r²SCAN+U predicts that tetragonal Mn9O8Cl2 in P-4m2 has a mass per unit volume of 4.02 g cm⁻³ and a decomposition energy (negative if stable) of 34 meV per atom. GGA-PBE gives trigonal silver(I) telluride in P-3m1 a mass per unit volume of 3.08 g cm⁻³, a decomposition energy (negative if stable) of 109 meV per atom and an E_coh per atom of 2.44 eV atom⁻¹. Experiment gives Ag2Te (III, hessite, monoclinic, P21/c) a density of 8.405 g/cm³ (298 K, natural mineral). Experiment gives Ag2Te (P21/c) a cohesive energy of 2.82 eV per atom (heats of formation). r²SCAN+U+rVV10 gives KMnO2 in P21/m a mass per unit volume of 3.95 g cm⁻³. r²SCAN+U gives tetragonal Pb2CrOsO6 in P4/mmm a mass per unit volume of 10.27 g cm⁻³. GGA-PBE predicts that hexagonal Sc5Ga3 in P63/mcm has a mass per unit volume of 4.25 g cm⁻³, a decomposition energy (negative if stable) of 18 meV per atom, an E_coh per atom of 4.08 eV atom⁻¹ and a D(E_F) of 1.29 per eV per atom. r²SCAN gives BaTe3 in P-421m a mass per unit volume of 5.97 g cm⁻³, a decomposition energy (negative if stable) of 6 meV per atom and an E_coh per atom of 3.27 eV atom⁻¹. r²SCAN+rVV10 gives orthorhombic Cs2PdBrF3 in Amm2 a mass per unit volume of 4.86 g cm⁻³, a decomposition energy (negative if stable) of -9 meV per atom and an E_coh per atom of 3.61 eV atom⁻¹. r²SCAN+U predicts that rhombohedral NiMn2TiO6 in R3 has a mass per unit volume of 5.08 g cm⁻³ and a decomposition energy (negative if stable) of 35 meV per atom.